| Formula | Symmetry | Functional | Result |
|---|---|---|---|
| O5PRu2 | No. 141 | PBEsol+DMFT | largest screened d-shell local moment in the paramagnetic phase 0.086 Bohr magnetons; highest instantaneous on-site magnetic moment of the d electrons 1.103 Bohr magnetons; m*/m_band 1.256 |
| Ge3TaZr4 | No. 140 | HSE06 | theoretical electronic band gap 0.00 eV |